Mg2YAu2 (I4/mmm)
functional: MS0
formation energy per atom: -0.76 eV per atom

ReSn₄ (I4/mmm)
functional: hybrid DFT (HSE06)
density of states N(E) averaged over approximately E$_{F}$ ± 0.4 eV: 0.239 states/eV per atom
highest Γ-point phonon frequency of the simulation cell: 200.1 cm⁻¹

As$_{2}$In$_{3}$P (#44)
functional: AFQMC
cohesive energy: 3.216 eV per atom

AlBN$_{2}$ (#6)
functional: rev-vdW-DF2
remark: without LO-TO splitting
maximum zone-center phonon frequency (no LO-TO splitting): 1388 cm⁻¹